{"compound": "N_O in a-InGaZnO4", "system": "mean over 3 sites with 1 In + 2 Ga + 1 Zn around the replaced O", "method": "HSE06", "remark": "a learned potential made the glass; not checked against measurements, and a related check on crystals missed; a single hole may be bound too weakly", "effective two-electron correlation energy (U_eff) [eV]": -0.35}
{"compound": "Pd5ZnSe", "space_group": "P4/mmm", "system": "r2SCAN structure", "method": "HSE06", "vF (Fermi-surface average) [×10⁵ m/s]": 6.43}
{"compound": "gas-phase dissociative ionization e⁻ + 1,3-C4F6 → C2F3⁺ + C2F3 + 2 e⁻", "system": "parent molecule: hexafluoro-1,3-butadiene", "method": "PBE0-D3(BJ)//ωB97X-D3(BJ)", "remark": "a ground state's spin is unsure", "thermochemical onset at 0 K [eV]": 15.16}
{"compound": "H-terminated Si(100)-(2×1), one H per dimer atom, after substituting Br for 6.8 H per nm²", "system": "removal of one surface atom as SiBr(g), simulation cell with a 1.18 nm² cross-section parallel to the surface", "method": "r²SCAN+rVV10", "remark": "not checked against measurements; an upper bound", "ΔE_rem (minimum over sites found, any ligands supplied by the surface) [eV]": 6.19}
{"compound": "a-Al2O3 (7.2 F/nm²)", "system": "O atom (bonded to C, and to Al of the surface) of intact adsorbed CoCp(CO)2, adsorbed at a surface density of 0.90 × 10¹⁴ per cm²", "method": "HSE06 ΔSCF on r²SCAN+rVV10 geometries", "remark": "not checked against measurements; one small patch, and a learned potential made the glass; the surface is metastable, as it has a lower form; a bond of the surface opens", "core-level O 1s binding-energy shift (relative to O bonded to C in gaseous CoCp(CO)2) [eV]": 1.02}
{"compound": "monoclinic HfO2", "space_group": "No. 14", "system": "interstitial Ru atom, charge +1, spin 1/2, about Ci symmetry, nucleus: Hf with 7 O at 2.03 to 2.28 Å, 3.3 Å from the atom with the most spin, mean of 2 alike", "method": "r²SCAN on HSE06 geometries", "remark": "hardly checked against measurements for such a metal; the isotropic part lacks core polarization", "isotropic hyperfine coupling constant of ¹⁷⁷Hf [MHz]": -1.16, "axial part (A∥ − A_iso)/2 of the ¹⁷⁷Hf hyperfine tensor [MHz]": -0.10}
{"compound": "CH3CH2CH2CH2 adsorbed on Al/Ir-terminated IrAl(110)", "method": "r²SCAN+rVV10//rev-vdW-DF2", "remark": "the same calculation in rev-vdW-DF2 missed its lab check", "formation energy relative to CH4(g) and H2(g) [eV]": 2.22}
{"compound": "interstitial N in a stack of monoclinic HfO2(010) between TiN(001) electrodes with 7.5 more O per nm²", "system": "in the electrode's outer plane at interface 1, 9.4×10¹³ per cm²", "method": "r²SCAN", "remark": "one site in one model; not checked against measurements", "formation energy with EF at the electrode Fermi level, relative to N2 molecules [eV]": 0.70}